compound; symmetry; system; theory; result; experiment
Hf2TiS6; -; 2D sheet, under an in-plane biaxial strain of -1.5%; DFT-PBE; calculated band gap E_g 0.51 eV; -
InGaO3; R-3, No. 148; -; HSE06@PBE; calculated direct band gap 3.212 eV; InGaO3 (β-Ga2O3 type, C2/m): band gap 3.3 eV (approximate)
WMoS3Se; P3m1, No. 156; -; DFT-HSE06; calculated band gap E_g 1.20 eV; -
CoNi3Sn4; R3, No. 146; -; DFT-PBE; cell volume per atom 16.3 Å3/atom; -
Sr3PCl3; Pm-3m, No. 221; -; DFT-PBEsol; static dielectric constant κ 10.1; -
GaAl2N3; P3m1, No. 156; -; MACE-MPA-0 (machine-learned potential); formation energy per atom -1.15 eV/atom; -
Hf3CrN4; Pm-3m; -; SevenNet-l3i5 (machine-learned potential); "Hill-averaged shear modulus G_H 94.73 GPa; VRH Young's modulus 251.0 GPa; single-crystal elastic constant C11 434.6 GPa; single-crystal elastic constant C12 140.5 GPa; single-crystal elastic constant C44 70.05 GPa; ν (Hill average) 0.325"; -
rock-salt GdN; -; +1% biaxial strain parallel to (110); PBEsol+D3; magnetic moment per atom 3.50 μ_B/atom; unstrained GdN (Fm-3m): saturation moment per atom 3.5 μB